compound	case	theory	remark	transition-state energy relative to the separated reactants [eV]	activation barrier from the adsorbed state [eV]	reaction energy from the separated reactants to the adsorbed products [eV]	reaction energy between isolated reactants and isolated products [eV]
a-SiO₂ with a surface OH coverage of 4.1 per nm²	reaction O-[C5H15N2Si]* + Hf(NMe2)4 → O-Hf(NMe2)3* + [C5H15N2Si]NMe2 (Hf(NMe2)4 = tetrakis(dimethylamido)hafnium) at a full inhibitor layer of tris(dimethylamino)(methyl)silane (bound by SiMe(NMe2)3 + H* → SiC5H15N2* + C2H7N; 1.4 per nm²), less one molecule per cell,, 1.45 nm² of surface per supercell	optB88-vdW//r2SCAN+rVV10	not checked against measurements; one patch of a glass that a learned potential made; the slab has a lower form	0.45	2.03	-0.45	-0.12